DFT results

formula  space group  system  method  remark  result
CoAgNi₄Al₈  P2/m  -  GGA-PBEsol  -  electronic DOS in a window of about ±0.4 eV centered on the Fermi energy 0.345 states/eV per atom
YSc3Ru6Ni2  R3m  -  GGA-PBEsol  -  electronic DOS in a window of about ±0.4 eV centered on the Fermi energy 0.852 states/eV per atom
Mg₅Ag₆In  Immm  -  DFT-LDA  -  electronic DOS in a window of about ±0.4 eV centered on the Fermi energy 0.268 states/eV per atom
MnAu8Cu2  C2/m  -0.75% biaxial strain in the (100) plane  HSEsol  -  electronic DOS in a window of about ±0.4 eV centered on the Fermi energy 0.236 states/eV per atom; spin polarisation near the Fermi level -2.92 %; maximum spin magnetic moment on a single atom 4.484 Bohr magnetons
Ge₃Ga₂Se₃Te₃  R3m  -  r2SCAN+rVV10  -  electronic DOS in a window of about ±0.4 eV centered on the Fermi energy 0.196 states/eV per atom
CaIrIn  Pnma  -  HSE06 hybrid DFT  -  electronic DOS in a window of about ±0.4 eV centered on the Fermi energy 0.391 states/eV per atom; VRH shear modulus G 27.83 GPa; Hill Young's modulus E_H 75.51 GPa; Poisson's ratio from the Hill-averaged bulk and shear moduli 0.357; longitudinal sound speed in the polycrystalline material 3.772 km s⁻¹; polycrystalline transverse sound velocity 1.781 km s⁻¹
Sc4TeS2  Cmcm  -  r2SCAN meta-GGA  -  electronic DOS in a window of about ±0.4 eV centered on the Fermi energy 0.572 states/eV per atom
Ti₁₀Mn₈FeCu  I4/mmm  -  r2SCAN meta-GGA  doubtful: the cells may be in different spin or electronic states, so their differences needn't come from the stated change  electronic DOS in a window of about ±0.4 eV centered on the Fermi energy 1.048 states/eV per atom
V₃WSi₂C₆  P3m1  P3m1 configuration, 0% heteroatomic pairs  rMS-RPBEl  doubtful: the average over energy may be far from the value at the Fermi level itself, and can even change the other way  electronic DOS in a window of about ±0.4 eV centered on the Fermi energy 0.458 states/eV per atom
P8Te9  R-3m  -  r2SCAN+D3(BJ)  -  electronic DOS in a window of about ±0.4 eV centered on the Fermi energy 0.225 states/eV per atom
HfZr7C4O  R3m  -  HSE06 hybrid DFT  -  electronic DOS in a window of about ±0.4 eV centered on the Fermi energy 0.335 states/eV per atom
Sc4Mn2Fe2Si3Ge  Pm  +3% biaxial strain in the (010) plane, other dimensions held  GGA-PBEsol  -  electronic DOS in a window of about ±0.4 eV centered on the Fermi energy 0.790 states/eV per atom; spin polarisation near the Fermi level -8.03 %; maximum spin magnetic moment on a single atom 1.804 Bohr magnetons; elastic strain energy 22.81 meV per atom; average in-plane stress (tensile positive) 7.646 GPa
TaNb₂MoS₈  P6̄m2  -  LDA (VWN)  -  electronic DOS in a window of about ±0.4 eV centered on the Fermi energy 0.537 states/eV per atom
9R-BaRuO₃  R3̄m  -2% (0001) biaxial strain  MS1  -  electronic DOS in a window of about ±0.4 eV centered on the Fermi energy 0.567 states/eV per atom
TiRu6Si5  Cmmm  -  r2SCAN meta-GGA  -  electronic DOS in a window of about ±0.4 eV centered on the Fermi energy 0.166 states/eV per atom
BaTl₂O₄  Cmcm  +1.5% uniaxial deformation along [001], cell otherwise fixed  GGA-PBEsol  -  electronic DOS in a window of about ±0.4 eV centered on the Fermi energy 0.266 states/eV per atom; elastic strain energy 1.653 meV per atom; stress along the uniaxial loading direction (positive for tension) 2.458 GPa
MnFeCo₂Pd₆  P2₁/m  -  r2SCAN meta-GGA  -  electronic DOS in a window of about ±0.4 eV centered on the Fermi energy 0.617 states/eV per atom; spin polarisation near the Fermi level -56.71 %; maximum spin magnetic moment on a single atom 4.191 Bohr magnetons
Co₁₀Au₂In₃Bi  Pmmm  -  r2SCAN meta-GGA  -  electronic DOS in a window of about ±0.4 eV centered on the Fermi energy 0.615 states/eV per atom; spin polarisation near the Fermi level -44.14 %; maximum spin magnetic moment on a single atom 2.004 Bohr magnetons
Ti2TaNbNi2Ge10  I4/mmm  -  GGA-PBEsol  -  electronic DOS in a window of about ±0.4 eV centered on the Fermi energy 0.504 states/eV per atom; elastic tensor component C11 218.0 GPa; elastic tensor component C12 68.75 GPa; elastic tensor component C13 77.33 GPa; elastic tensor component C33 205.2 GPa; elastic tensor component C44 49.94 GPa
Zr₃PdNi₃P₄  Pm  constrained to the Zr₃PdNi₃As₄ lattice  HSE06 hybrid DFT  -  electronic DOS in a window of about ±0.4 eV centered on the Fermi energy 0.172 states/eV per atom
Sr₄WSnO₈  P4/mmm  -  WC  -  electronic DOS in a window of about ±0.4 eV centered on the Fermi energy 0.198 states/eV per atom
Zn3InFeO6  R3m  -  DFT-LDA  -  electronic DOS in a window of about ±0.4 eV centered on the Fermi energy 0.248 states/eV per atom; spin polarisation near the Fermi level -73.52 %; maximum spin magnetic moment on a single atom 2.342 Bohr magnetons
Ge5C7  Cm  -  DFT-LDA  -  electronic DOS in a window of about ±0.4 eV centered on the Fermi energy 0.159 states/eV per atom
PdAgCuO₄  Imma  +0.5% (001) biaxial strain  GGA-PBEsol  -  electronic DOS in a window of about ±0.4 eV centered on the Fermi energy 0.483 states/eV per atom; elastic strain energy 0.177 meV per atom; average in-plane stress (tensile positive) 0.612 GPa